Computed values

With HSE06, we obtain for Ti_{Hf}-Zr_{Hf} in o-hafnium(IV) oxide (space group Pca2₁) (charge +1, spin 1/2, about C1 symmetry, nucleus: Ti with 7 O at 1.88 to 2.27 Å, part of the defect, 2.15 Å from the atom with the most spin) (remark: transition-metal guests' couplings missed their lab check; a lower, rearranged state exists; much of the isotropic part may be the PAW potential's error; the electron may be partly the host's own; the orbital term is left out, and may be large) a principal ⁴⁷Ti hyperfine value (smallest in size) of 2.80 MHz, a principal ⁴⁷Ti hyperfine value (middle in size) of 3.38 MHz, a principal ⁴⁷Ti hyperfine value (largest in size) of 3.77 MHz and a core-polarization part of the isotropic ⁴⁷Ti hyperfine coupling of -2.01 MHz. Calculations on Co_{Ti} in rutile (titanium(IV) oxide) (charge -1, spin 2, about D2h symmetry, nucleus: Ti with 6 O at 1.90 to 1.99 Å, 2.93 Å from the atom with the most spin, mean of 2 alike) with HSE06 (remark: hardly checked against measurements for such a metal; the ground state is unsure) yield a principal ⁴⁷Ti hyperfine value (smallest in size) of 0.08 MHz, a principal ⁴⁷Ti hyperfine value (middle in size) of 0.47 MHz, a principal ⁴⁷Ti hyperfine value (largest in size) of 0.61 MHz and a core-polarization part of the isotropic ⁴⁷Ti hyperfine coupling of -0.05 MHz. Calculations on Sc_{Zr}-Ti_{Zr} in monoclinic zirconium(IV) oxide (space group P2₁/c) (charge 0, spin 1/2, about C1 symmetry, nucleus: Ti with 7 O at 1.81 to 2.44 Å, part of the defect, 4.21 Å from the atom with the most spin) with HSE06 (remark: transition-metal guests' couplings missed their lab check; a lower, rearranged state exists) yield a principal ⁴⁷Ti hyperfine value (smallest in size) of 0.03 MHz, a principal ⁴⁷Ti hyperfine value (middle in size) of 0.05 MHz, a principal ⁴⁷Ti hyperfine value (largest in size) of -0.10 MHz and a core-polarization part of the isotropic ⁴⁷Ti hyperfine coupling of -0.05 MHz. Calculations on Os_{Ti} in antiferrodistortive strontium titanium trioxide (charge -1, spin 1/2, about C4h symmetry, nucleus: Ti with 6 O at 1.85 to 2.02 Å, 3.87 Å from the atom with the most spin, mean of 2 alike) with HSE06 (remark: hardly checked against measurements for such a metal; some of the distortion may be the host's own) yield a principal ⁴⁷Ti hyperfine value (smallest in size) of -0.28 MHz, a principal ⁴⁷Ti hyperfine value (middle in size) of -0.75 MHz, a principal ⁴⁷Ti hyperfine value (largest in size) of -0.75 MHz and a core-polarization part of the isotropic ⁴⁷Ti hyperfine coupling of -1.31 MHz.